First-principles data

Q: What does HSE06+rVV10 on r²SCAN+rVV10 geometries give for single Ni atom on suspended pristine graphene, 6% biaxial tension applied (remark: not checked against measurements)?
A: The barrier to cross the sheet from its landing position is 3.05 eV.

Task: estimate the r2SCAN result for the complex formed by substitutional Si on the Hf site and an O interstitial in monoclinic HfO2 (space group P2_1/c, monoclinic) (charge -2, at a 3-fold site of O, C1 symmetry, local vibrational mode: the 2nd highest of 3) (remark: its lab check passed, but had no case like this).
Answer: Δω_harm (²⁸Si→³⁰Si at defect Si) -8.4 cm-1

Q: What does r²SCAN-D4//ωB97X-D3(BJ) give for the process SnOI(g) + e⁻ → SnI(g) + O⁺(g) + 2e⁻ (remark: not checked against measurements)?
A: The reaction threshold energy from thermochemistry at 0 K is 17.24 eV.

Q: What does a mean-field microkinetic model on optB88-vdW//rev-vdW-DF2 (worse than guessing on published processes) give for Mo(N(CH3)2)4/SiH3Cl thermal ALD of Mo3Si on Si-terminated Mo3Si(110) (doses: 10 Pa for 2 s then 100 Pa for 10 s, with 5 s purges) (remark: this model missed its lab check; growth from the precursor alone may be false; the model has no sink for the precursor's carbon, so any that stays limits growth; some by-products' volatility is assumed; saturation is unsure, as dense layers rebuild the surface; self-limited growth, off the film's composition, with solid C favoured; the precursor alone deposits more if its residues can form a compound; growth that counts as self-limited may still rise with the dose)?
A: The net Mo gain per ALD cycle at a substrate temperature of 300 °C is 0.55 atoms/nm², the net Si gain per ALD cycle at a substrate temperature of 300 °C is 1.1 atoms/nm², the net Mo gain per ALD cycle at a substrate temperature of 400 °C is 0.45 atoms/nm² and the net Si gain per ALD cycle at a substrate temperature of 400 °C is 0.89 atoms/nm².